Calculated properties

When the reaction O-HfCl3* + H2S → O-HfCl2(SH)* + HCl (co-reactant's ligand exchange; following O-H* + HfCl4 → O-HfCl3* + HCl; the grafted Hf is bonded to one O and one OH of the surface) on α-cristobalite SiO<sub>2</sub>(101) surface with a single-silanol density of 4.9 nm⁻² (1.63 nm² cell) is calculated with ωB97M-V//r²SCAN+rVV10 (remark: r2SCAN+rVV10 missed its lab check on barriers; a higher saddle may lie on the way; a lower path may exist; the saddle covers only part of the step; the saddle may be that of another motion), the forward reaction barrier from the adsorbed state is 1.10 eV, the E<sub>TS</sub> relative to separated reactants is 0.56 eV, the reverse reaction barrier relative to the adsorbed product state is 0.05 eV and the overall reaction barrier, maximum energy rise from any state to a subsequent state, including product desorption is 1.23 eV.

When the reaction Cl* + H* → HCl(g) (recombinative desorption) at neighbouring atoms of two dimers in one row (Si-Cl and Si-H) on Si(001)-2×1:H (otherwise fully H-covered) at −3.0% in-plane strain (2.22 nm² cell) is calculated with r²SCAN+rVV10 (remark: this method missed its lab check on barriers; a state with two lone dangling bonds may have a lower, spin-polarized form; the saddle may be that of another motion), the activation energy E<sub>a</sub> is 3.08 eV, the reverse reaction barrier relative to the adsorbed product state is 0.00 eV and the overall reaction barrier, maximum energy rise from any state to a subsequent state, including product desorption is 3.20 eV.

When the reaction N-H* + HBpin → N-B(pin)* + H2 (HBpin = pinacolborane) on amorphous Si<sub>3</sub>N<sub>4</sub> with 4.3×10¹⁴ cm⁻² NH<sub>2</sub> and 4.3×10¹⁴ cm⁻² NH (1.16 nm² cell) is calculated with ωB97M-V//r²SCAN+rVV10 (remark: r2SCAN+rVV10 missed its lab check on barriers; its edge-sharing tetrahedra may be unusually reactive; one patch of a glass that a learned potential made; the slab has a lower form), the transition-state energy relative to the adsorbed state is 1.24 eV and the E<sub>TS</sub> relative to the separated reactants is 0.25 eV.

When the reaction O-H* + Si(OEt)4 → O-Si(OEt)3* + EtOH (first ligand exchange) on hydroxylated monoclinic HfO2(-111), with 2.3 terminal OH and 2.3 bridging OH per nm² (1.31 nm² cell) is calculated with r²SCAN+rVV10 (remark: this method missed its lab check on barriers), the forward reaction barrier from the adsorbed state is 0.63 eV, the E<sub>TS</sub> relative to separated reactants is -1.98 eV, the reverse reaction barrier relative to the adsorbed product state is 0.59 eV and the overall reaction barrier, maximum energy rise from any state to a subsequent state, including product desorption is 0.94 eV.

When the reaction Hf(NMe2)3* → Hf(NMe2)2* + NMe2* (further dissociation; following Hf(NMe2)4 → Hf(NMe2)3* + NMe2*; the grafted Hf is bonded to three Ge of the surface) on clean buckled-dimer Ge(100)-p(2×2) (1.28 nm² cell) is calculated with rev-vdW-DF2//r²SCAN+rVV10 (remark: not checked against measurements), the reaction barrier starting from an intermediate, E<sub>act</sub> is 2.20 eV and the energy barrier of the reverse step is 0.07 eV.

We ran HSE06-D3(BJ)//r²SCAN+rVV10 on the reaction SiH2Cl2(g) → SiH2Cl* + Cl* (dissociative adsorption; SiH2Cl goes to the Ge atom and Cl to the Si atom) at two bonded surface atoms (bare Si and bare Ge) on H-covered Si(110) surface, apart from the reacting sites (1.25 nm² cell) (remark: r2SCAN+rVV10 missed its lab check on barriers) and found that its forward reaction barrier from the adsorbed state is 0.17 eV, its E<sub>TS</sub> relative to separated reactants is -0.34 eV, its energy barrier of the reverse step is 1.90 eV and its overall energy barrier (largest rise from any state to a later one) is 0.17 eV.

We ran rev-vdW-DF2//r²SCAN+rVV10 on the reaction HfCp2Cl2 → HfC10H8Cl* + H* + H* + Cl* (in which further bonds part too; HfCp2Cl2 = dichlorobis(cyclopentadienyl)hafnium) on clean W(110) surface (1.13 nm² cell) (remark: r2SCAN+rVV10 missed its lab check on barriers; other bonds change too; the adsorbed molecule has a nearly broken bond; the saddle covers only part of the step; the saddle may be that of another motion) and found that its transition-state energy relative to the adsorbed state is 0.02 eV.

When the reaction OH* + pyrrole → NC4H4* + H2O on amorphous Al<sub>2</sub>O<sub>3</sub> with 7.2 OH/nm² (1.11 nm² cell) is calculated with HSE06-D3(BJ)//r²SCAN+rVV10 (remark: r2SCAN+rVV10 missed its lab check on barriers; includes a surface proton's move; one patch of a glass that a learned potential made; other bonds change too; the slab has a lower form), the transition-state energy relative to the adsorbed state is 1.07 eV.